Compound  Symmetry  System  Method  Remark  Result
zinc-blende GaP  F-43m  Cd on Ga's site next to a vacancy of P, charge 0  r2SCAN  such values missed their lab check, which had only other elements; one k-point can split like atoms by about 0.3 eV  initial-state contribution to the Ga 2p XPS binding-energy shift from the pristine crystal, averaged over 2 atoms 4.2 Å from the defect centre -0.23 eV; initial-state contribution to the P 2p XPS binding-energy shift from the pristine crystal, averaged over 2 atoms 4.4 Å from the defect centre 0.16 eV; P 2p XPS binding energy shift from the pristine host (initial-state approximation, one atom 4.5 Å away from the defect center) 0.20 eV
am-Ga₂O₃  -  O atom (bonded to 3 Ga; 3.30 Å from the defect) (the lower in coupling of 2 such) at interstitial H (charge -1; as H on metal; nearest metals Ga at 1.6 Å, Ga at 2.8 Å, Ga at 2.9 Å, Ga at 3.0 Å and Ga at 3.2 Å)  LAK on r2SCAN geometries  such values missed their lab check; a learned potential made the glass; usually not the lowest form at this charge  NQCC C_Q for ¹⁷O 4.96 MHz
crystalline Si₃Ge (P-4m2) with 3.8×10²⁰ cm⁻³ of Pb impurities at 1.04% Si-site occupancy  -  ordered alloy, periodic neutral dopants, 2Si+2Ge neighbor site, undoped r2SCAN lattice parameters, site sym. mm2, w/o SOC  HSE06 on r2SCAN geometries  not checked against measurements  theoretical host E_g without dopants 0.905 eV
a single Sn adatom on bare TiN(111), ending in Ti  -  -  transition-state theory on r2SCAN+rVV10 with rev-vdW-DF2's prefactor  this method missed its lab check on barriers; the program warned about an electronic state; the slab's magnetism may be an artefact  surface-diffusion hop rate per path, lowest-barrier direction, 25 °C 1.3e+10 s⁻¹; surface-diffusion hop rate per path, lowest-barrier direction, 100 °C 3.4e+10 s⁻¹
adsorbate-free Co(0001)  -  band of the bend of CH bonded to two C and Co (mixed with the bend of CH bonded to two C; the 2nd highest in wavenumber of 3 such; 2 modes per cell) at the reacting site after the step aniline → NHPh* + H* (aniline dissociates at a bond to H), 0.8 nm² per periodic cell  r2SCAN+rVV10  such values missed their lab check in r2SCAN+rVV10; the product may have lower forms  lowest harmonic frequency in the band 1102 cm⁻¹; maximum harmonic wavenumber among the band's modes 1124 cm⁻¹
am-In₂O₃  -  In atom (bonded to 6 O at 2.09 to 2.43 Å), defect-free, melt-quenched sample 5  LAK on r2SCAN geometries  such values missed their lab check, which had only other elements; a learned potential made the glass  QCC C_Q for In-115 -205 MHz
product complex of the gas-phase abstraction Ru(Me-amd)2(CO)2 + OH → Ru(CH3NC(CH3)NCH2)(Me-amd)(CO)2 + H2O  -  doublet; Me-amd: N,N'-dimethylacetamidinate  ωB97M-V//ωB97X-D3(BJ)  not checked against measurements  H(298 K) − ΣH(free reactants, 298 K) -156.7 kJ/mol
nickel thermal ALD on Ni(111), precursor Ni(CH₂CHCH₂)₂, second reactant CH₃CH₂I, third reactant H₂  -  doses: 10 Pa for 2 s then 100 Pa for 10 s then 100 Pa for 10 s, with 5 s purges  a mean-field microkinetic model on optB88-vdW//rev-vdW-DF2 (worse than guessing on published processes)  this model missed its lab check; the model has no sink for the precursor's carbon, so any that stays limits growth  lower limit of the ALD temperature window (scanned from 50 to 400 °C) 150 °C